First-principles data

monoclinic Hf3ZrN4Se2 (space group Cm) | PET-OMat-S (machine-learned potential) | VRH shear modulus G: 82.92 GPa | Young's modulus (Voigt–Reuss–Hill average): 210.7 GPa | ω_max(Γ) of the simulation cell: 665.1 cm^-1 | energy of mixing ΔE_mix (reference states: Hf2N2Se and Zr2N2Se, both in space group P-3m1): 0.255 meV atom⁻¹ | polycrystalline Poisson's ratio ν (Hill average): 0.270 | speed of sound (longitudinal, polycrystalline): 5.356 km/s
orthorhombic Rb2NaKH4 (space group Cmmm) | GGA-PBEsol | VRH shear modulus G: 9.19 GPa | Young's modulus (Voigt–Reuss–Hill average): 22.63 GPa | polycrystalline Poisson's ratio ν (Hill average): 0.231 | speed of sound (longitudinal, polycrystalline): 3.454 km/s | polycrystalline transverse sound velocity: 2.043 km/s